Computed values

We ran transition-state theory on r²SCAN+rVV10 on the reaction O-H* + WCl6 → O-WCl5* + HCl (first ligand exchange) on α-cristobalite SiO2(101) surface with 4.9 single silanol groups/nm² (lateral cell size 1.63 nm²) (remark: this method missed its lab check on barriers; a lower path may exist) and found that its log10 of the number of barrier crossings per second per free site from the gas at 1 Torr and 100 °C is -4.9, its log10 of the number of barrier crossings per second per free site from the gas at 1 Torr and 200 °C is -3.8, its log10 of the number of barrier crossings per second per free site from the gas at 1 Torr and 300 °C is -3.1, its log10 of the number of barrier crossings per second per free site from the gas at 1 Torr and 400 °C is -2.5, its log10 of the rate constant (s⁻¹) for reaction from the adsorbed state at 100 °C is 0.4 and its log10 of the rate constant (s⁻¹) for reaction from the adsorbed state at 200 °C is 2.8.